DFT results

| formula | system | functional | remark | BE(Ir 4f7/2) relative to the Fermi edge with single-line experimental calibration [eV] | Ir 4f7/2 CLS relative to the substrate component [eV] |
|---|---|---|---|---|---|
| bare Ir(111) slab | surface Ir atom (bonded to 9 Ir, and to Mo of the adsorbate; level with the adsorbate-free surface's top heavy atom) beside intact adsorbed MoOCl4, areal coverage of 0.98 per square nanometer | PBEsol ΔSCF on r2SCAN+rVV10 geometries | its lab check passed, but had no case like this; partly dissociated, with a bond stretched by over 18%; at best metastable, as a reacted form is lower | 60.54 | -0.27 |